Simulation summary

4H-SiC, Mg substitutional on Si neighboring a Ti substitutional on Si, 4H, q = -1, S = 1/2, Si(k)–Si(k) sites, approx. C1 symmetry
functional: r²SCAN on HSE06 geometries
combined contribution of all carbon atoms to the net spin magnetisation: 0.89 electrons
combined contribution of all magnesium atoms to the net spin magnetisation: 0.05 electrons
combined contribution of all silicon atoms to the net spin magnetisation: 0.02 electrons
combined contribution of all titanium atoms to the net spin magnetisation: 0.04 electrons

monoclinic Ga2O3, C substitutional on O neighboring a Li interstitial defect, defect charge 0, S = 1/2, O position (4 × Ga, d_avg = 2.01 Å), ~C1 point symmetry
functional: DFT-HSE06
remark: this charge is never the stable one
combined contribution of all carbon atoms to the net spin magnetisation: 0.68 electrons
combined contribution of all gallium atoms to the net spin magnetisation: 0.11 electrons
combined contribution of all lithium atoms to the net spin magnetisation: 0.00 electrons
combined contribution of all oxygen atoms to the net spin magnetisation: 0.21 electrons

monoclinic ZrO2 [#14], C substitutional on O neighboring a Mg substitutional on Zr, defect charge -1, S = 1/2, O position (3 × Zr, d_avg = 2.09 Å), ~C1 point symmetry
functional: DD-PBE0 on HSE06 geometries
remark: this charge is never the stable one
combined contribution of all carbon atoms to the net spin magnetisation: 0.59 electrons
combined contribution of all magnesium atoms to the net spin magnetisation: 0.00 electrons
combined contribution of all oxygen atoms to the net spin magnetisation: 0.23 electrons
combined contribution of all zirconium atoms to the net spin magnetisation: 0.17 electrons

diamond (C), Ge substitutional neighboring a Mg substitutional, +1 charge state, S = 1/2, symmetry close to Cs
functional: DD-PBE0 on HSE06 geometries
combined contribution of all carbon atoms to the net spin magnetisation: 0.98 electrons
combined contribution of all germanium atoms to the net spin magnetisation: -0.01 electrons
combined contribution of all magnesium atoms to the net spin magnetisation: 0.03 electrons

β-Si3N4, C substitutional on Si neighboring a Mg substitutional on Si, -1 charge state, S = 1/2, symmetry close to C1
functional: DFT-HSE06
combined contribution of all carbon atoms to the net spin magnetisation: 0.00 electrons
combined contribution of all magnesium atoms to the net spin magnetisation: 0.00 electrons
combined contribution of all nitrogen atoms to the net spin magnetisation: 0.98 electrons
combined contribution of all silicon atoms to the net spin magnetisation: 0.02 electrons

monoclinic HfO2 [#14], C substitutional on O neighboring a Ca substitutional on Hf, defect charge -1, S = 1/2, O position (3 × Hf, d_avg = 2.08 Å), ~C1 point symmetry
functional: PBEsol on HSE06 geometries
combined contribution of all carbon atoms to the net spin magnetisation: 0.66 electrons
combined contribution of all calcium atoms to the net spin magnetisation: 0.00 electrons
combined contribution of all hafnium atoms to the net spin magnetisation: 0.10 electrons
combined contribution of all oxygen atoms to the net spin magnetisation: 0.24 electrons